compound; symmetry; case; method; separation of the gallium–antimony neighbours most extended by the load at 15% applied tensile strain [angstrom]; separation of the gallium–antimony neighbours most extended by the load at 18% applied tensile strain [angstrom]; separation of the gallium–antimony neighbours most extended by the load at 21% applied tensile strain [angstrom]; separation of the gallium–antimony neighbours most extended by the load at 24% applied tensile strain [angstrom]; separation of the gallium–antimony neighbours most extended by the load at 27% applied tensile strain [angstrom]; separation of the gallium–antimony neighbours most extended by the load at 30% applied tensile strain [angstrom]
gallium antimonide (GaSb); F4̄3m; uniaxial deformation normal to the (110) planes, Poisson effect suppressed; DFT (r2SCAN); 2.888; 2.941; 2.995; 3.056; 3.115; 3.183